Calculated properties

[scalar-relativistic r²SCAN] isolated neutral Zr–Sb atom pair, lowest electronic state found, unrestricted calculation: excess of α over β electrons at an interatomic distance of 0.35 Å = 3, excess of α over β electrons at an interatomic distance of 0.4 Å = 1, excess of α over β electrons at an interatomic distance of 0.45 Å = 1, excess of α over β electrons at an interatomic distance of 0.5 Å = 5, excess of α over β electrons at an interatomic distance of 0.6 Å = 1, excess of α over β electrons at an interatomic distance of 0.7 Å = 1
[r²SCAN+rVV10] α-cristobalite SiO₂(101) surface with a single-silanol density of 4.9 nm⁻², reaction O-WCl4* + GeH4 → O-WHCl3* + GeH3Cl (ligand swap with a co-reactant; following O-H* + WCl5 → O-WCl4* + HCl; the grafted W is bonded to one O and one OH of the surface), A = 1.63 nm² per surface cell (remark: not checked against measurements): adsorption energy of the reactant before it reacts (negative values mean binding) = -0.29 eV, reaction energy from separated reactants to separated products = 0.52 eV, energy change from separated reactants to products still adsorbed on the surface = 0.09 eV, desorption energy of the gas-phase product = 0.43 eV
[CCSD(T)//PBE0-D3(BJ)] gas-phase reaction GeCl4(PH3) → GeCl4 + PH3 (remark: not checked against measurements; a ligand is only loosely held): DH_298 (bond dissociation enthalpy) = 2.8 kJ mol⁻¹
[r²SCAN] a-InGaZnO (In:Ga:Zn = 1:1:2), In atom (neighbours O at 2.14, 2.14, 2.15, 2.16, 2.33 and 2.35 Å; nearest metal In at 3.17 Å; 2.94 Å from the defect) at interstitial H (charge 0; as H on metal; nearest metals Zn at 1.8 Å, Ga at 2.7 Å, Zn at 2.9 Å, In at 2.9 Å and In at 3.2 Å) (remark: a learned potential made the glass; the structure isn't a minimum in HSE06; this form is never the stable one in HSE06): s-like net spin within the atom's PAW radius = -0.001 electrons, l = 1 projected spin population in the atom's PAW augmentation sphere = -0.002 electrons, on-site d spin population (PAW sphere) = -0.001 electrons
[ωB97M-V/C-PCM//B3LYP-D4] aqueous cleavage of the Al-O bond of Al(OH)2(H2O)-OSi(OH)3 (a cluster model of a silicate of Al) by water, microsolvated by 3 additional waters, hydrolysis in pure water (remark: this method missed its lab check; includes the metal's uptake of water; the metal may hold too few waters; forms with a further bridge, which can be much lower, were left out): G_rel of the reactant complex (RC) at 25 °C, with the infinitely separated reactants set to zero = -16.8 kJ mol⁻¹, Gibbs energy of activation Δ‡G from separated reactants (aluminum–oxygen bond cleavage, T = 25 °C) = 24.0 kJ mol⁻¹, free energy of the product complex with respect to the isolated reactants at 25 °C = 9.8 kJ mol⁻¹
[RPBE ΔSCF on r²SCAN+rVV10 geometries] gaseous (di-sec-butylamino)silane (SiH3(NsBu2)), Si atom (bonded to 3 H and N), one molecule in free space: Si 2p3/2 core ionization energy (vacuum-level reference, calibrated using one measured peak) = 106.27 eV, Si 2p3/2 BE shift from Si with 4 bonded H neighbors in SiH₄ vapor = -0.83 eV
[r²SCAN+rVV10] polar orthorhombic (Pca21) HfO₂ with Nd on 12.5% of the cation sites and compensating vacancies on 3.12% of the O sites, σ = 0, Hf₂₈Nd₄O₆₂ SQS (one configuration), lowest path found for P reversal of 32 f.u., no constraint on the path (remark: not checked against measurements; the polar phase is strongly distorted): transition-state energy for polarization switching, relative to the initial polar state = 65.0 meV per formula unit
[rev-vdW-DF2] AlH3(N(CH3)3) adsorbed on Al/Sc-terminated Al3Sc(111) precovered with 16.4 Al per nm², in-plane cell area 1.16 nm² (remark: this method missed its lab check on clean surfaces; the surface itself rearranges): adsorption energy (negative values indicate binding) = -1.26 eV
[PBEsol] aluminum diboride [P6/mmm] (remark: not checked against measurements): electron-phonon coupling constant λ = 0.427, transport electron-phonon coupling constant λ_tr along a = 0.371, c-axis transport electron–phonon coupling constant = 0.473, Allen-Dynes logarithmic average phonon frequency = 47.8 meV
[DD-RSH-CAM] trigonal lithium niobate, Hf_Li defect (remark: this charge state isn't settled): nearest-neighbour Hf–O distance, charge state +3 = 2.03 Å, hafnium displacement from the lattice site in the +3 charge state = 0.03 Å, nearest-neighbour Hf–O distance, charge state +2 = 2.02 Å, hafnium displacement from the lattice site in the +2 charge state = 0.02 Å
[r²SCAN ΔSCF] hafnium silicate [I4₁/amd], V_O defect, charge 0, atom: Si with 3 O at 1.68 Å, 1.4 Å from the defect (remark: such values missed their lab check; the frozen core may make Si's shifts 10 to 20% too large): Si 2p core-level shift (CLS) referenced to the ideal bulk crystal = -1.22 eV, initial-state contribution to the Si 2p core-level shift relative to the perfect crystal = -0.54 eV, final-state relaxation contribution to the Si 2p BE shift from the perfect-lattice value = -0.68 eV
[r²SCAN+rVV10] AlCl3 adsorbed on θ-TaN(0001), with a full layer of NH in the places of the next N, coverage 1.12 per nm², intact (remark: an idealized termination; a bond of the surface opens): energy cost of deforming the surface to its adsorbed geometry = 1.50 eV, deformation energy of the adsorbate = 1.48 eV, adsorbate-surface interaction energy E_int at the adsorbed geometry = -5.04 eV, change in nonlocal dispersion energy on adsorption = -0.48 eV, zero-point vibrational energy difference upon adsorption = 0.03 eV, highest harmonic wavenumber of the adsorbate = 461 cm^-1
[LDA] Mg-doped monoclinic HfO₂ (P21/c) with Mg on 3.12% of cation sites and charge-compensating vacancies on 1.56% of O sites, polar-phase (001) in-plane lattice, ε_∥ = -1%, this phase in its lowest-energy epitaxial orientation, single quasirandom Hf₃₁MgO₆₃ supercell (remark: not checked against measurements): min(a_pc, b_pc, c_pc) = 4.925 Å, intermediate pseudocubic lattice parameter = 5.122 Å, maximum pseudocubic lattice parameter = 5.254 Å
[r²SCAN+rVV10] Cu2O(100) with 5.6 bridging OH per nm² (a model of copper's native oxide), ethanol adsorbed, 1.43 nm² cell: shift in the slab cell's dipole moment caused by adsorption (positive end towards vacuum counted as positive) = -0.01 e Å, zero-point energy (ZPE) contribution to the adsorption energy = 0.05 eV, adsorption entropy ΔS_ads at 250 °C and 1 bar, harmonic approximation = -158 J/(mol K)
[ωB97M-V/C-PCM//B3LYP-D4] aqueous cleavage of the Si-Si bond of SiF-Si across the dimer of a nine-atom cage cut from Si(100) and capped with H (a cluster model of silicon) by HF, associative attack at 1 molar etchant, with 3 more water molecules included explicitly (remark: this method missed its lab check; in ωB97M-V/SMD it lies below a neighboring minimum, so is no barrier from that side): ΔG‡ for H transfer via TS3 measured from the separated reactants at 25 °C = 61.8 kJ mol⁻¹
[ωB97M-V without VV10//ωB97X-D3(BJ)] gaseous InMe3(NMe3), name: trimethyl(trimethylamine)indium (remark: not checked against measurements): electronic contribution to the mean static polarizability = 18.7 Å³
[PBEsol] titanium disilicide [Fddd], C54 crystal, b axis shortest and c longest, stretched parallel to [101], all but the axial stress relaxed (remark: not checked against measurements): engineering strain at the peak of the tensile stress–strain curve = 15.8 %
[HSE06 on r²SCAN+rVV10 geometries] freestanding (011)-oriented nonpolar Pbcn ZrO₂ thin film with a thickness of 7 cation layers, indexing cell: 5.0 × 5.6 × 5.2 Å, adsorbates: none (remark: not checked against measurements; the Pbcn crystal isn't quite a minimum; the film left that phase as it relaxed, and what it became depends on the search; the k-mesh can miss a band edge): E_vac − E_VBM averaged over both surfaces = 7.46 eV, electron affinity averaged over both surfaces = 1.86 eV, calculated band gap (counting any surface states) = 5.60 eV
[PBE0-D3(BJ)//ωB97X-D3(BJ)] gaseous NS⁻, triplet, anion of: nitrogen monosulfide (remark: the singlet is spin-contaminated, so the true gap is probably about twice this): electronic energy difference (singlet minus triplet) = 0.31 eV
[rev-vdW-DF2] cyclo[CH(SiH₂)CHCHCHCH]* on Si-terminated Mo₅Si₃(110): shortest Si-Mo distance (adsorbate Si, surface Mo) = 2.45 Å, shortest H-Mo distance (adsorbate H, surface Mo) = 1.93 Å, shortest C-Si distance (adsorbate C, surface Si) = 1.95 Å, largest Si-H bond length inside the adsorbate = 1.64 Å, d_Si–C of the adsorbed species = 1.95 Å, longest carbon-carbon bond length in the adsorbate = 1.57 Å
[HSE06 on r²SCAN geometries] a-InGaZnO (In:Ga:Zn = 1:3:6), O atom (bonded to 2 In and 1 Zn; to 1 In and 2 Zn without the defect; 1.62 Å from the defect) at interstitial H (charge -1; as a hydroxyl; nearest metals Zn at 2.4 Å, Zn at 2.7 Å, In at 2.7 Å, In at 2.7 Å and In at 2.8 Å) (remark: such values missed their lab check; a learned potential made the glass; metals trap two of the electrons, and in HSE06 such forms are almost never as stable as charge +1; includes a lasting rearrangement of the glass; the sign means little, as η is near 1): nuclear quadrupole coupling constant C_Q of ¹⁷O = -3.94 MHz
[HSE06] L12 Al₃Lu (remark: not checked against measurements): Fermi surface area (both spin channels included) = 23.2 Å⁻², average Fermi velocity = 11.4 ×10⁵ m/s, density of states at the Fermi level = 0.258 states/(eV atom)
[r²SCAN] a Ge dangling bond (backed by three Ge) with added H near the interface of GeO2 on Ge(001) (model 2), 0.0 Å into the Ge from interface 2 (remark: one site in one model; this method missed its lab check): germanium-hydrogen bond length, charge state 0 = 1.516 Å, harmonic-approximation Ge-H stretch wavenumber ν̃ at q = 0 = 2185 cm^-1, anharmonic Ge-H stretch wavenumber, charge state 0 = 2122 cm^-1, harmonic Ge-D stretch wavenumber at charge state 0 = 1556 cm^-1, Ge-D stretch frequency including anharmonicity, defect charge 0 = 1524 cm^-1
[r²SCAN] monoclinic HfO2 [P21/c], interstitial H next to interstitial N, net spin 1 μB at charge +3 and 0 μB at charge +2, in a metastable form at charge +2 (remark: the pair isn't bound at some charges; from an extrapolated curve; such values missed their lab check): energy released on relaxing charge state +3 from the equilibrium geometry of charge state +2 to its own = 1.69 eV, Huang–Rhys factor on the q = +3 potential energy surface, starting from the q = +2 structure = 51
[r²SCAN+rVV10] clean W(110) surface, (cyclopentadienyl)tris(dimethylamido)hafnium adsorbed on a full inhibitor layer of 2,2,6,6-tetramethyl-3,5-heptanedione (enol) (bound by Hthd → C11H19O2* + ½ H2; 1.3 per nm²), less one molecule per cell,, A = 1.48 nm² per cell (remark: not checked against measurements): molecular adsorption energy, E(surface + molecule) − E(surface) − E(molecule) = -2.82 eV
[HSE06-D3(BJ) on r²SCAN+rVV10 geometries] single oxygen atom on a pristine suspended single-layer 1H-MoS₂ membrane (remark: r2SCAN+rVV10 missed the one such barrier measured; bonds of the sheet break open; partly strain, at r2SCAN+rVV10's lattice constant): energy barrier from its landing spot through the sheet to the opposite side = 3.85 eV, energy of the penetration transition state with respect to the isolated atom = 0.64 eV, energy relative to ½ O2 (at the transition state for passing through) = 3.32 eV
[optB88-vdW//r²SCAN+rVV10] a-Si₃N₄ surface bearing 4.3 NH₂ groups and 4.3 NH groups per nm², reaction N-[C4H8O]* + Hf(NMe2)4 → N-Hf(NMe2)3* + [C4H8O]NMe2* (Hf(NMe2)4 = tetrakis(dimethylamido)hafnium) at a full inhibitor layer of butanal (bound by butanal → C4H8O*; 0.9 per nm²), A = 1.16 nm² per cell (remark: not checked against measurements; its edge-sharing tetrahedra may be unusually reactive; one patch of a glass that a learned potential made; the slab has a lower form): apparent activation energy relative to the separated reactants = 0.85 eV, activation energy E_a referenced to the adsorbed state = 2.13 eV, reaction energy from the separated reactants to the adsorbed products = -0.54 eV
[harmonic transition-state theory on RPBE//rev-vdW-DF2] Ru(CH₃C(CH₂)CHC(CH₂)CH₂)* → Ru* + CH₃C(CH₂)CHC(CH₂)CH₂* on Ru(101̄5) (remark: an earlier saddle may be higher; no saddle, and the path may rise further): log10 of the forward rate constant in s⁻¹ at 200 °C = 5.0, log10 of the forward rate constant in s⁻¹ at 300 °C = 6.3, log10 of the forward rate constant in s⁻¹ at 400 °C = 7.2, log10 of the reverse reaction rate per site in s⁻¹ at unit coverages and 300 °C = 5.6
[ωB97M-V/C-PCM//B3LYP-D4] wet-etch step in which H₃PO₄ in water breaks the Si-O bond of the SiO₂ cluster model Si(OSiH₃)(OH)₂-OH, associative attack at 1 molar etchant, with 3 more water molecules included explicitly (remark: this method missed its lab check): G_rel of the reactant complex (RC) at 25 °C, with the infinitely separated reactants set to zero = 9.9 kJ mol⁻¹, free energy of TS1 (Si–O formation with H transfer) relative to the isolated reactants at 25 °C = 49.6 kJ mol⁻¹, free energy of the adduct intermediate relative to the isolated reactants at 25 °C = 48.3 kJ mol⁻¹, Gibbs free energy of TS2 (Si–O bond cleavage) relative to the separated reactants at 25 °C = 49.5 kJ mol⁻¹, free energy of the product complex with respect to the isolated reactants at 25 °C = 4.9 kJ mol⁻¹
[RPBE] Au solute at the CSL-matched Cu(111)‖Ru(0001) interface, one solute atom per 0.72 nm², with Ru strained -2.7% and -2.7% to fit a 13:12 surface-cell match at 16.1° rotation (remark: not checked against measurements; an idealized interface, with no sites tried inside the Ru): ΔE_seg for the most stable segregation site, bulk Cu substitutional reference (negative = attractive) = -0.08 eV
[PBEsol on HSE06 geometries] zinc-blende gallium arsenide, F_As defect, charge +1, spin 1/2, about Cs symmetry, nucleus: As with 4 Ga at 2.45 Å, 6.19 Å from the atom with the most spin, mean of 2 alike (remark: this charge is never the stable one): site spin magnetisation (Voronoi-cell integration) = 0.017 electrons
[r²SCAN] diamond cubic Si [Fd-3m], C on Si's site next to interstitial F, charge -1, Cs but nearly C2v symmetry, local vibrational mode: the highest of 3: harmonic wavenumber ν̃ = 665 cm^-1, harmonic wavenumber for a supercell of 64 lattice sites with single-k-point sampling = 651 cm^-1, harmonic vibrational wavenumber after ¹²C → ¹³C isotopic substitution of the defect's C = 643 cm^-1